First-principles data

| Formula | Case | Theory | Remark | Relative electronic energy of the second intermediate (adduct, separated reactants set to zero) [kJ/mol] |
|---|---|---|---|---|
| H3PO4-promoted aqueous-phase hydrolysis of the Si-O linkage in the Si(OH)3-OSi(OH)3 cluster representing SiO2 | 3 further explicit waters, etchant at 1 mol/L, associative path | ωB97M-V/SMD//B3LYP-D4 | this method missed its lab check; a structure keeps a stray imaginary mode | 9.0 |